We ran HSE06 + spin-orbit coupling on p-type transport in cubic CuCo4GaS8 in F-43m, No. 216 and found that its Seebeck coefficient at 600 K (doping 1e+18 per cm³) is 721 μV/K, its Seebeck coefficient at 600 K (doping 1e+19 per cm³) is 523 μV/K, its Seebeck coefficient at 600 K (doping 1e+20 per cm³) is 327 μV/K and its Seebeck coefficient at 600 K (doping 1e+21 per cm³) is 148 μV/K. When electrons in 2H-BaNiO3 in P63/mmc is calculated with r2SCAN+U + spin-orbit coupling, the Seebeck coefficient at 600 K (doping 1e+18 per cm³) is -820 μV/K, the Seebeck coefficient at 600 K (doping 1e+19 per cm³) is -622 μV/K, the Seebeck coefficient at 600 K (doping 1e+20 per cm³) is -424 μV/K and the Seebeck coefficient at 600 K (doping 1e+21 per cm³) is -230 μV/K. When p-type transport in brenkite (Ca2(CO3)F2) is calculated with r2SCAN + spin-orbit coupling (remark: The holes are so heavy that they may hop rather than move in bands, which the calculation assumes), the Seebeck coefficient at 600 K (doping 1e+18 per cm³) is 865 μV/K, the Seebeck coefficient at 600 K (doping 1e+19 per cm³) is 666 μV/K, the Seebeck coefficient at 600 K (doping 1e+20 per cm³) is 468 μV/K and the Seebeck coefficient at 600 K (doping 1e+21 per cm³) is 266 μV/K. We ran r2SCAN + spin-orbit coupling on electrons as charge carriers in triclinic Ca2(SO3)(SO4) in P-1, No. 2 and found that its Seebeck coefficient at 600 K (doping 1e+18 per cm³) is -720 μV/K, its Seebeck coefficient at 600 K (doping 1e+19 per cm³) is -522 μV/K, its Seebeck coefficient at 600 K (doping 1e+20 per cm³) is -325 μV/K and its Seebeck coefficient at 600 K (doping 1e+21 per cm³) is -137 μV/K. We ran r2SCAN + spin-orbit coupling on p-type transport in monoclinic Cu2ZnSnTeSe3 in Cm, No. 8 (remark: The undoped crystal's own electrons and holes change the coefficient by 10 μV/K or more up to 10¹⁹ per cm³ at 300 K, up to 10²⁰ at 600 K and up to 10²⁰ at 900 K, and the second set's often at heavier doping and lower temperature too. Those values, of which some even have their sign reversed, hang on the overlap, and on giving electrons and holes the same relaxation time. r2SCAN can close a real gap. HSE06 gives these bands a gap of 0.48 eV) and found that its Seebeck coefficient at 600 K (doping 1e+18 per cm³) is -40 μV/K, its Seebeck coefficient at 600 K (doping 1e+19 per cm³) is -7 μV/K, its Seebeck coefficient at 600 K (doping 1e+20 per cm³) is 155 μV/K and its Seebeck coefficient at 600 K (doping 1e+21 per cm³) is 104 μV/K. We ran r2SCAN + spin-orbit coupling on p-type transport in tetragonal AgAlSiSe4 in I-4, No. 82 and found that its Seebeck coefficient at 600 K (doping 1e+18 per cm³) is 722 μV/K, its Seebeck coefficient at 600 K (doping 1e+19 per cm³) is 524 μV/K, its Seebeck coefficient at 600 K (doping 1e+20 per cm³) is 328 μV/K and its Seebeck coefficient at 600 K (doping 1e+21 per cm³) is 146 μV/K. We ran HSE06 + spin-orbit coupling on p-type transport in monoclinic TeSe5 in C2, No. 5 and found that its Seebeck coefficient at 600 K (doping 1e+18 per cm³) is 670 μV/K, its Seebeck coefficient at 600 K (doping 1e+19 per cm³) is 472 μV/K, its Seebeck coefficient at 600 K (doping 1e+20 per cm³) is 276 μV/K and its Seebeck coefficient at 600 K (doping 1e+21 per cm³) is 89 μV/K. We ran r2SCAN + spin-orbit coupling on electrons as charge carriers in tetragonal AgCd2AlO4 in I-42m, No. 121 (remark: The undoped crystal's own electrons and holes change the coefficient by 10 μV/K or more up to 10¹⁸ per cm³ at 300 K, up to 10¹⁹ at 600 K and up to 10¹⁹ at 900 K, and the second set's often at heavier doping and lower temperature too. Those values hang on the gap, and on giving electrons and holes the same relaxation time. r2SCAN usually makes a gap too narrow. HSE06 gives these bands a gap of 1.34 eV) and found that its Seebeck coefficient at 600 K (doping 1e+18 per cm³) is -160 μV/K, its Seebeck coefficient at 600 K (doping 1e+19 per cm³) is -166 μV/K and its Seebeck coefficient at 600 K (doping 1e+20 per cm³) is -72 μV/K. We ran HSE06 + spin-orbit coupling on electrons in CdZnO2 in P-4m2 and found that its Seebeck coefficient at 600 K (doping 1e+18 per cm³) is -377 μV/K, its Seebeck coefficient at 600 K (doping 1e+19 per cm³) is -190 μV/K and its Seebeck coefficient at 600 K (doping 1e+20 per cm³) is -62 μV/K. We ran HSE06 + spin-orbit coupling on electrons as charge carriers in tetragonal Ba8Bi4OF2 in I4/mmm, No. 139 and found that its Seebeck coefficient at 600 K (doping 1e+18 per cm³) is -136 μV/K, its Seebeck coefficient at 600 K (doping 1e+19 per cm³) is -308 μV/K and its Seebeck coefficient at 600 K (doping 1e+20 per cm³) is -133 μV/K. When electrons as charge carriers in monoclinic Bi2O3 in P21/c, No. 14 is calculated with r2SCAN + spin-orbit coupling, the Seebeck coefficient at 600 K (doping 1e+18 per cm³) is -706 μV/K, the Seebeck coefficient at 600 K (doping 1e+19 per cm³) is -508 μV/K, the Seebeck coefficient at 600 K (doping 1e+20 per cm³) is -310 μV/K and the Seebeck coefficient at 600 K (doping 1e+21 per cm³) is -119 μV/K. We ran HSE06 + spin-orbit coupling on p-type transport in tetragonal Mg6CdZnO8 in P4/mmm, No. 123 and found that its Seebeck coefficient at 600 K (doping 1e+18 per cm³) is 571 μV/K, its Seebeck coefficient at 600 K (doping 1e+19 per cm³) is 372 μV/K, its Seebeck coefficient at 600 K (doping 1e+20 per cm³) is 175 μV/K and its Seebeck coefficient at 600 K (doping 1e+21 per cm³) is 27 μV/K.